compound	symmetry	case	functional	result
LiCaTl2	No. 216	-	DFT-PBE	density of states within about 0.2 eV of the Fermi level 0.612 states/eV per atom; mean Fermi velocity 6.055 10⁵ m/s
W2Si3C5	No. 160	-2% uniaxial deformation along [0001]	DFT-PBEsol	density of states within about 0.2 eV of the Fermi level 0.283 states/eV per atom; energy relative to the unstrained cell 5.879 meV/atom; uniaxial stress, positive in tension -8.441 GPa